DFT results

## Al$_4$AgPd$_3$Y$_2$ (P$\bar{4}$m2, #115), neutral vacancy on the Pd sublattice (V$_{Pd}$) (4-fold site), 30 atoms per supercell
AM05 results
average DOS within approximately ±0.4 eV of the Fermi level: 0.621 states/eV per atom

## SnGa$_3$Cu$_4$Sr$_2$ (P$\bar{4}$m2, #115)
HSE06 results
average DOS within approximately ±0.4 eV of the Fermi level: 0.363 states/eV per atom